BrISr (Pnma) was studied in a symmetry test for piezoelectricity, where its unsigned longitudinal piezoelectric modulus d in the c direction equals 0.0 pC/N, its maximum electromechanical coupling coefficient k_t² equals 0.0 %, its largest d33 over all crystal orientations equals 0.0 pC/N, its e33,max equals 0.00 C/m², its maximum effective transverse piezoelectric coefficient e31,f equals 0.00 C/m² and its piezoelectric voltage coefficient g33 along the direction of its maximum equals 0 mV m/N.
Within r2SCAN, for one domain at 0 K, CdNa2O4Si (Pmn21) is found to have an unsigned longitudinal piezoelectric modulus d in the c direction of 12.5 pC/N.
Within r2SCAN, for one domain at 0 K, wurtzite MgSe (P63mc) is found to have an unsigned longitudinal piezoelectric modulus d in the c direction of 10.0 pC/N.
Within r2SCAN+rVV10, for one domain at 0 K, NaLi2Zn3P3 (Imm2) is found to have an unsigned longitudinal piezoelectric modulus d in the c direction of 1.2 pC/N.
Within r2SCAN, for one domain at 0 K, ordered Hf0.5Zr0.5O2 (I-4m2) is found to have an unsigned longitudinal piezoelectric modulus d in the c direction of 0.0 pC/N.
IO3Rb (R3m) was studied in r2SCAN, for one domain at 0 K, where its unsigned longitudinal piezoelectric modulus d in the c direction equals 24.0 pC/N.
Within r2SCAN, for one domain at 0 K, AgGaSiSe4 (I-4) is found to have an unsigned longitudinal piezoelectric modulus d in the c direction of 0.0 pC/N.
BaCoH6Na (F-43m) was studied in PBEsol, for one domain at 0 K, where its unsigned longitudinal piezoelectric modulus d in the c direction equals 0.0 pC/N.
ordered Ba0.5Ca0.5F2 (Cmc21) was studied in r2SCAN, for one domain at 0 K, where its unsigned longitudinal piezoelectric modulus d in the c direction equals 20.8 pC/N.
wurtzite BrLi was studied in r2SCAN, for one domain at 0 K, where its unsigned longitudinal piezoelectric modulus d in the c direction equals 16.2 pC/N.
Li2O4PbSi (Pmn21) was studied in r2SCAN, for one domain at 0 K, where its unsigned longitudinal piezoelectric modulus d in the c direction equals 5.1 pC/N.
CaHF (F-43m) was studied in r2SCAN, for one domain at 0 K, where its unsigned longitudinal piezoelectric modulus d in the c direction equals 0.0 pC/N.